DFT results

- Ru2NiCu in R-3m, (11-20) surface, 3.9 Å film: DFT (PBEsol) surface energy 2.79 J/m2
- HfO2 in P42/nmc, (100) surface, 10.7 Å film: SevenNet-0 (machine-learned potential) surface energy 0.98 J/m2
- Ti2Pt2GeSi in R3m, rhombohedral, (11-20) slab, 4.2 Å slab: DFT-LDA (remark: doubtful: it includes the strain energy of another functional's geometry) surface energy 2.31 J/m2
- PtNiGe2 in Pmn21, orthorhombic, (100) slab, 5.4 Å slab: DFT (PBEsol) surface energy 1.51 J/m2